Simulation summary

We ran LAK on r2SCAN geometries on an O atom (bonded to 3 Ga; 2.77 Å from the defect) at an O vacancy (charge 0; the missing O was bonded to 2 Ga and 2 Zn; nearest metals Ga at 1.5 Å, Zn at 1.8 Å, Zn at 1.9 Å, Ga at 2.4 Å and Zn at 3.5 Å) in melt-quenched amorphous InGaZnO4 (quench rate 3 K/ps) (remark: such values missed their lab check; a learned potential made the glass) and found that its ¹⁷O quadrupolar coupling constant C_Q is 5.93 MHz.